Calculated properties

[r²SCAN+rVV10] a shorted capacitor of polar (Pca21) ZrO2 (001) between CoAl(110) electrodes, 8 cation planes thick, CsCl-type CoAl strained to fit the film, abrupt single-domain model, polarization counted from cubic fluorite, polarized from bottom to top, with one O moved from the film's outermost layer into the electrode at the top interface, one per 80 Å², neutral cell, planes counted from the interface that the polarization points away from (remark: not checked against measurements; the electrode is strained by up to 6.5%): local cation–anion polar displacement normal to the interface at cation plane 2 = 0.33 Å, local cation–anion polar displacement normal to the interface at cation plane 3 = 0.34 Å, local cation–anion polar displacement normal to the interface at cation plane 4 = 0.34 Å, local cation–anion polar displacement normal to the interface at cation plane 5 = 0.35 Å, local cation–anion polar displacement normal to the interface at cation plane 6 = 0.35 Å, local cation–anion polar displacement normal to the interface at cation plane 7 = 0.35 Å
[r²SCAN+rVV10] a shorted capacitor of polar (Pca21) Hf0.5Zr0.5O2 (001) between Ti-ended TiN(111) electrodes, 8 cation planes thick, ordered alloy, rock-salt TiN strained to fit the film, abrupt single-domain model, polarization counted from cubic fluorite, with 1/2 H added for each outermost cation at its top interface, polarized away from the top interface, planes counted from the interface that the polarization points away from (remark: not checked against measurements; the film became distorted at an interface): local cation–anion polar displacement normal to the interface at cation plane 2 = 0.25 Å, local cation–anion polar displacement normal to the interface at cation plane 3 = 0.26 Å, local cation–anion polar displacement normal to the interface at cation plane 4 = 0.26 Å, local cation–anion polar displacement normal to the interface at cation plane 5 = 0.26 Å, local cation–anion polar displacement normal to the interface at cation plane 6 = 0.26 Å, local cation–anion polar displacement normal to the interface at cation plane 7 = 0.17 Å